DFT results

r2SCAN on HSE06 geometries run on indium phosphide, indium vacancy defect, charge -1, spin 1, about C2v symmetry, nucleus: P with 4 In at 2.56 to 2.57 Å, 4.08 Å from the atom with the most spin, mean of 2 alike (remark: a lower, rearranged state exists; the ground state is unsure) finished: net unpaired spin inside the atomic Voronoi polyhedron = 0.043 electrons
r2SCAN+rVV10 run on diamond(111), with one H on each top C atom, reaction C-H* + Hf(NMe2)4 → C-Hf(NMe2)3* + HNMe2 (ligand exchange on a hydrogen-ended surface), 0.88 nm² cell (remark: not checked against measurements; crowded by its periodic images) finished: E_ads before reaction (negative = bound) = -0.76 eV